Calculated properties

Task: estimate the HSE06 result for ordered GaP0.875Sb0.125 (No. 121) (-0.8% biaxial strain in the (001) plane).
Answer: calculated direct band gap 1.939 eV

Task: estimate the PET-MAD-S 1.6 (machine-learned potential) result for Sc6Zn5In (No. 65).
Answer: atomic volume 19.2 Å³ per atom